Calculated properties

According to r2SCAN, F bound to the Mo vacancy in molybdenum hemicarbide (space group #60) (remark: not checked against measurements) has a log10 of the vacancy concentration per host atom required to trap 50% of the F at 100 °C of -31.2, a log10 of the vacancy concentration per host atom required to trap 50% of the F at 400 °C of -17.2 and a log10 of the vacancy concentration per host atom required to trap 50% of the F at 800 °C of -10.7. At the r2SCAN+rVV10 level, MgCp2 adsorbed on amorphous HfO2 with 6.7 F per nm² (coverage 0.84 per nm², intact) (remark: partly dissociated, with a bond stretched by over 18%; one small patch, and a learned potential made the glass; the surface is metastable, as it has a lower form; a bond of the surface opens) shows a q_ads (Bader, net) of 0.26 e and a vacuum level shift ΔE_vac due to adsorption of 0.14 eV.